First-principles data

We ran AM05 on ordered Al₀.₅Ga₀.₅ (R3̄m) and found that its density of states within about 0.2 eV of the Fermi level is 0.395 states/eV per atom and its mean Fermi velocity is 14.25 10⁵ m/s. When MnBi2O6 (P-31m) is calculated with PBEsol (remark: not the ground state), the density of states within about 0.2 eV of the Fermi level is 0.411 states/eV per atom, the spin polarisation near the Fermi level is 10.19 %, the shear modulus (Hill average) is 57.91 GPa, the Young's modulus (Hill average) is 155.0 GPa, the elastic constant C11 is 251.6 GPa and the elastic constant C12 is 157.1 GPa. When Ba₃GeAlSn₂ (Imm2) is calculated with r2SCAN, the density of states within about 0.2 eV of the Fermi level is 0.465 states/eV per atom. When the copper tin bismuth antimonide CuSnBiSb (Pm) is calculated with HSE06, the density of states within about 0.2 eV of the Fermi level is 0.277 states/eV per atom. We ran PBEsol on TiFe₂In intermetallic (P4/mmm) and found that its density of states within about 0.2 eV of the Fermi level is 0.934 states/eV per atom, its mean Fermi velocity is 1.748 10⁵ m/s, its spin polarisation near the Fermi level is -75.99 %, its shear modulus (Hill average) is 89.21 GPa, its Young's modulus (Hill average) is 229.1 GPa and its elastic constant C11 is 301.4 GPa. When the lanthanum titanium aluminum oxide LaTiAl₂O₆ (P3̄m1) is calculated with r2SCAN, the density of states within about 0.2 eV of the Fermi level is 0.342 states/eV per atom, the spin polarisation near the Fermi level is 99.96 % and the largest spin moment on one atom is 0.905 μB. We ran PBEsol on Hf₅Mo₂ intermetallic (I4/mmm) (on the lattice of Ti5Mo2) and found that its density of states within about 0.2 eV of the Fermi level is 1.087 states/eV per atom. When Mn₃Fe₃PtCo intermetallic (P4mm) (+1.5% biaxial strain in the (001) plane, other dimensions held) is calculated with PBEsol (remark: doubtful), the density of states within about 0.2 eV of the Fermi level is 1.218 states/eV per atom, the spin polarisation near the Fermi level is 1.71 %, the largest spin moment on one atom is 2.086 μB, the energy relative to the unstrained cell is 6.464 meV/atom and the mean in-plane stress, positive in tension is 6.297 GPa. When Co₂Zn₂AlSn intermetallic (Amm2) is calculated with r2SCAN, the density of states within about 0.2 eV of the Fermi level is 0.470 states/eV per atom. We ran LDA on the indium copper titanium sulfide In₂CuTiS₄ (Amm2) (on the lattice of In2CuMnS4) and found that its density of states within about 0.2 eV of the Fermi level is 0.580 states/eV per atom and its largest spin moment on one atom is 0.001 μB. We ran SCAN+rVV10 on Mg₄RhPd₂Ag intermetallic (R3̄m) and found that its density of states within about 0.2 eV of the Fermi level is 0.421 states/eV per atom. When AlB₂N₂Sb (P3m1) (on the lattice of AlB2N2As) is calculated with LDA, the density of states within about 0.2 eV of the Fermi level is 0.154 states/eV per atom. We ran N12 on ordered TiS₁.₅Se₀.₅ (Pm) and found that its density of states within about 0.2 eV of the Fermi level is 0.208 states/eV per atom. We ran optB88-vdW on RuPdNi2B2 (Fmm2) (-1.6% biaxial strain in the (010) plane) (remark: doubtful: the average over energy may be far from the value at the Fermi level itself, and can even change the other way) and found that its density of states within about 0.2 eV of the Fermi level is 0.465 states/eV per atom. We ran r²SCAN+rVV10 on Si₂C₃ (Imm2) (at 3 GPa) and found that its density of states within about 0.2 eV of the Fermi level is 0.140 states/eV per atom. When UPd₂Sn₃ intermetallic (P6/mmm) is calculated with HISS (remark: not the ground state), the density of states within about 0.2 eV of the Fermi level is 0.560 states/eV per atom, the spin polarisation near the Fermi level is 48.59 % and the largest spin moment on one atom is 2.562 μB.